crystal  space group  system  functional  remark  isotropic ¹⁷⁷Hf hyperfine coupling a [MHz]  axial ¹⁷⁷Hf hyperfine coupling b (A∥ = a + 2b) [MHz]
monoclinic HfO2  P21/c  La on Hf's site, charge +2, spin 3/2, about C1 symmetry, nucleus: Hf with 7 O at 2.05 to 2.18 Å, 7.86 Å from the atom with the most spin  r²SCAN on HSE06 geometries  a lower, rearranged state exists; the isotropic part lacks core polarization  -7.95  0.20
ordered Hf$_{0.5}$Zr$_{0.5}$O$_2$  Pc  substitutional Ti impurity at the Hf site adjacent to a substitutional F impurity at the O site, polar orthorhombic phase, Hf and Zr in alternate (001) planes, charge +2, spin 1/2, on the O site with 1 Hf and 2 Zr at a mean 2.11 Å, about C1 symmetry, nucleus: Hf with 7 O at 2.11 to 2.22 Å, 2.16 Å from the atom with the most spin  HSE06  hardly checked against measurements for such a metal; the isotropic part lacks core polarization  -15.1  -0.52